DFT results

Li7Ag32AuF40 (P1), (1-10) surface / r2SCAN / surface energy 0.47 J/m2
Cs2CaSiO4 (Pca21), (100) surface / r2SCAN / surface energy 0.70 J/m2
Y₃Ni₂Si₃ (#63), (0 1 0)-oriented surface, spin-unpolarized / r2SCAN / surface energy 1.03 J/m2
MoPt2 (Immm), (110) surface / r2SCAN / surface energy 2.14 J/m2
Ti₇Ta₂O₇N₂ (#38), (0 3 1)-oriented surface / r2SCAN / surface energy 2.10 J/m2
Li₂CuAl (#47), (1 1 1)-oriented surface / PBEsol / surface energy 0.80 J/m2
CaLaGaHfO₆ (#7), (1 0 2̄)-oriented surface / r2SCAN / surface energy 1.48 J/m2
CaZrN₂ (#141), (1 0 0)-oriented surface / r2SCAN / surface energy 0.86 J/m2